{"formula": "Ta2Ni5", "sg": "No. 12", "xc": "DFT-PBE", "formation enthalpy [eV per atom]": -0.34}
{"formula": "Ag3VS4", "sg": "No. 31", "xc": "r2SCAN+rVV10", "formation enthalpy [eV per atom]": -0.47}